DFT results

compound  symmetry  case  theory  remark  result
TiN  Fm$\bar{3}$m  tensile axis ∥ [211], all other σ$_{ij}$ = 0  RPBE  -  true stress at 1% tensile strain 4.20 GPa; true stress at 2.5% tensile strain 10.1 GPa; true stress at 5% tensile strain 18.8 GPa; true stress at 7.5% tensile strain 26.0 GPa; true stress at 10% tensile strain 31.3 GPa; true stress at 12.5% tensile strain 34.4 GPa
W  Im-3m  under a constant hydrostatic tension of 2 GPa, in tension along [100], other stresses relaxed, stress and strain counted from the hydrostatic state  PBEsol  -  true stress at 1% tensile strain 4.17 GPa; true stress at 2.5% tensile strain 9.87 GPa; true stress at 5% tensile strain 17.9 GPa; true stress at 7.5% tensile strain 24.3 GPa; true stress at 10% tensile strain 27.9 GPa; true stress at 12.5% tensile strain 29.1 GPa
Ir  Fm$\bar{3}$m  tensile axis ∥ [210], all other σ$_{ij}$ = 0  r2SCAN  -  true stress at 1% tensile strain 5.45 GPa; true stress at 2.5% tensile strain 12.9 GPa; true stress at 5% tensile strain 23.0 GPa; true stress at 7.5% tensile strain 30.1 GPa
AlN  P6$_{3}$mc  wurtzite, uniaxial tension along [2$\bar{1}$$\bar{1}$0], all other stress components relaxed  r2SCAN  -  true stress at 1% tensile strain 3.43 GPa; true stress at 2.5% tensile strain 8.24 GPa; true stress at 5% tensile strain 15.5 GPa; true stress at 7.5% tensile strain 21.8 GPa; true stress at 10% tensile strain 27.4 GPa; true stress at 12.5% tensile strain 31.9 GPa
AlNi  Pm$\bar{3}$m  stretched along [111] with all other stress components relaxed to a constant 8 GPa hydrostatic pressure, stress and strain in excess of their hydrostatic values  PBEsol  past the first instability in r2SCAN  true stress at 15% tensile strain 26.3 GPa; true stress at 17.5% tensile strain 27.3 GPa; true stress at 20% tensile strain 27.9 GPa; true stress at 22.5% tensile strain 28.3 GPa; true stress at 25% tensile strain 28.5 GPa; true stress at 27.5% tensile strain 28.3 GPa
Si  Fd-3m  in uniaxial strain normal to (100), lateral lattice held  RPBE  -  true stress at 1.2% tensile strain 1.77 GPa; true stress at 3% tensile strain 4.35 GPa; true stress at 6% tensile strain 8.42 GPa; true stress at 9% tensile strain 12.2 GPa; true stress at 12% tensile strain 15.6 GPa; true stress at 15% tensile strain 18.6 GPa
InP  F-43m  in tension along [111], other stresses relaxed  r2SCAN  -  true stress at 15% tensile strain 12.5 GPa; true stress at 16.4% tensile strain 12.6 GPa; true stress at 17.5% tensile strain 12.5 GPa; true stress at 18.8% tensile strain 12.1 GPa; true stress at 20% tensile strain 11.6 GPa
Ta  Im$\bar{3}$m  strained along the (100) plane normal, no lateral cell relaxation  RPBE  -  true stress at 18% tensile strain 26.0 GPa
Ge  Fd$\bar{3}$m  tensile axis ∥ [110], all other σ$_{ij}$ = 0  r2SCAN  -  true stress at 30% tensile strain 13.0 GPa
Cu  Fm$\bar{3}$m  strained along the (110) plane normal, no lateral cell relaxation  r2SCAN  past the first instability in r2SCAN  true stress at 51% tensile strain 22.4 GPa; true stress at 54% tensile strain 22.3 GPa; true stress at 57% tensile strain 22.2 GPa; true stress at 60% tensile strain 22.1 GPa; true stress at 63% tensile strain 21.9 GPa
TaN  P$\bar{6}$m2  WC-type, uniaxial strain perpendicular to (0001), lateral lattice parameters fixed  r2SCAN  -  true stress at 1.2% tensile strain 9.97 GPa; true stress at 3% tensile strain 23.7 GPa; true stress at 6% tensile strain 43.5 GPa; true stress at 9% tensile strain 60.2 GPa; true stress at 12% tensile strain 74.2 GPa
TiSrO$_{3}$  Pm$\bar{3}$m  cubic perovskite structure, in tension along [100], other stresses relaxed  RPBE  in r2SCAN the structure is unstable, or nearly so, even before it's strained  true stress at 1% tensile strain 2.25 GPa; true stress at 2.5% tensile strain 5.23 GPa; true stress at 5% tensile strain 9.21 GPa; true stress at 7.5% tensile strain 12.3 GPa; true stress at 10% tensile strain 14.5 GPa; true stress at 12.5% tensile strain 16.1 GPa
GaAs  F$\bar{4}$3m  ordered alloy formed by replacing 1 out of every 8 Ga atoms with Si, electrically neutral F$\bar{4}$3m cell of Ga$_{7}$SiAs$_{8}$, tensile test along [111], fully relaxed apart from the imposed strain  PBEsol  -  true stress at 15% tensile strain 11.3 GPa; true stress at 17.5% tensile strain 11.8 GPa; true stress at 18.8% tensile strain 11.7 GPa; true stress at 20% tensile strain 10.9 GPa
Fe  Im-3m  in tension along [100], other stresses relaxed  RPBE  functionals differ widely for this metal  true stress at 1% tensile strain 1.50 GPa; true stress at 2.5% tensile strain 3.27 GPa; true stress at 5% tensile strain 5.44 GPa; true stress at 7.5% tensile strain 7.32 GPa; true stress at 10% tensile strain 8.35 GPa; true stress at 11.2% tensile strain 8.40 GPa
WSi$_{2}$  I4/mmm  C11b-type structure, tensile axis [100], uniaxial stress state  PBEsol  -  true stress at 1% tensile strain 3.93 GPa; true stress at 2.5% tensile strain 9.37 GPa; true stress at 5% tensile strain 17.5 GPa; true stress at 7.5% tensile strain 24.4 GPa; true stress at 10% tensile strain 30.2 GPa; true stress at 12.5% tensile strain 34.9 GPa
CoSi$_{2}$  Fm$\bar{3}$m  fluorite-type structure, in uniaxial strain normal to (100), lateral lattice held  r2SCAN  run without spin, though a magnetic state lies lower at the highest stress  true stress at 1.2% tensile strain 3.04 GPa; true stress at 3% tensile strain 7.15 GPa; true stress at 6% tensile strain 13.0 GPa; true stress at 9% tensile strain 17.7 GPa; true stress at 12% tensile strain 21.5 GPa; true stress at 15% tensile strain 24.5 GPa